First-principles data

## He + Mn system (two neutral atoms in free space), zero of energy at infinitely separated atoms, lowest electronic state obtained
scalar-relativistic r2SCAN results
remark: not checked against measurements
interaction energy (2 Å apart): 0.659 eV
interaction energy (2.2 Å apart): 0.458 eV
interaction energy (2.4 Å apart): 0.317 eV
interaction energy (2.6 Å apart): 0.217 eV
interaction energy (2.8 Å apart): 0.146 eV
interaction energy (3 Å apart): 0.096 eV

## amorphous Si3N4 film surface with NH2 and NH site densities of 4.3 and 4.3 nm⁻², respectively, reaction N-H* + HfCl4 → N-HfCl3* + HCl at a full inhibitor layer of benzenethiol (bound by PhSH + NH2* → C6H5S* + NH3; 3.4 per nm²), supercell area 1.16 nm², p_gas = 10 Pa
transition-state theory on ωB97M-V//r2SCAN+rVV10 results
remark: not checked against measurements; its edge-sharing tetrahedra may be unusually reactive; one patch of a glass that a learned potential made; the slab has a lower form; with estimated vibrations
log10 of the net rate per site in s⁻¹, ignoring competing reactions (150 °C): -16.8
log10 of the net rate per site in s⁻¹, ignoring competing reactions (250 °C): -14.0
log10 of the net rate per site in s⁻¹, ignoring competing reactions (350 °C): -12.0

## monoclinic HfO2 [P21/c], P on O's site, on the O site with 3 Hf neighbours at a mean 2.08 Å, net spin 0 μB at charge +1 and 1 μB at charge 0
HISS results
remark: it has rearranged away from the named sites; a lower electronic state was found; one charge is never the lowest (negative U); the carrier changes its orbital on the way; from an extrapolated curve; such barriers missed their lab check, and real ones can be far lower
classical capture barrier from the configuration-coordinate curves (electron capture at charge +1): 0.01 eV

## amorphous InGaZnO4 generated with a cooling rate of 3 K/ps, O atom (bonded to 1 In, 1 Ga and 1 Zn; 3.99 Å from the defect) at interstitial H (charge -1; as a hydroxyl; nearest metals Ga at 2.2 Å, In at 2.5 Å, Zn at 2.6 Å, Ga at 2.7 Å and Ga at 2.8 Å)
r²SCAN results
remark: not checked against measurements; a learned potential made the glass; it may ionize in a larger cell; metals trap two of the electrons, and in HSE06 such forms are almost never as stable as charge +1; includes a lasting rearrangement of the glass; without the cell's charged background, about 0.2 eV higher per unit of positive charge; with the core hole its sign may differ
initial-state O 1s binding-energy shift (relative to its element's mean in the defect-free film): -0.15 eV
initial-state O 1s binding-energy shift (relative to the same atom without the defect): 0.09 eV

## loss of one H atom from adsorbed CH3CH(CH3)O to the Ru(0001) surface, leaving CH3C(CH3)O* and H*
rev-vdW-DF2 results
C-H distance in the transition state (breaking bond): 1.60 Å
magnitude of the transition state's imaginary frequency (rigid slab): 792 cm-1
net Bader charge on the adsorbate in the transition state: -0.49 e
zero-point correction to the forward barrier: -0.20 eV

## hexafluoroacetylacetone (enol) adsorbed on Si(100)-(2×1), with one H on each dimer atom, undissociated, 0.85 molecules/nm²
rev-vdW-DF2//r2SCAN+rVV10 results
remark: not checked against measurements; at best metastable, as a reacted form is lower in r2SCAN+rVV10
adsorption energy (negative if bound): -0.34 eV

## clean cobalt (0001) surface, reaction Hf(NMe2)4 → Hf(NMe2)3* + NMe2* (Hf(NMe2)4 = tetrakis(dimethylamido)hafnium) at a full inhibitor layer of (dimethylamino)trimethylsilane (bound by SiMe3(NMe2) → SiC5H14N* + ½ H2; 2.0 per nm²), less one molecule per cell,, supercell area 1.47 nm², p_gas = 10 Pa
transition-state theory on optB88-vdW//r2SCAN+rVV10 results
remark: not checked against measurements; an unconfirmed saddle; the inhibitors move aside, over an unknown barrier; with estimated vibrations
log10 of the rate constant of the reaction from the adsorbed state in s⁻¹ (250 °C): 11.1
log10 of the reverse rate constant in s⁻¹ (250 °C): 9.5
log10 of the forward rate per site in s⁻¹, ignoring the reverse reaction (250 °C): 4.1

## V + Hf system (two neutral atoms in free space), zero of energy at infinitely separated atoms, lowest electronic state obtained
scalar-relativistic r2SCAN results
remark: not checked against measurements; r2SCAN's free V atom has a configuration that isn't the lowest in CCSD(T); lacks spin-orbit coupling, which matters here
interaction energy (1 Å apart): 122.9 eV
interaction energy (1.1 Å apart): 74.14 eV
interaction energy (1.2 Å apart): 44.26 eV
interaction energy (1.3 Å apart): 25.70 eV
interaction energy (1.4 Å apart): 14.29 eV
interaction energy (1.5 Å apart): 7.286 eV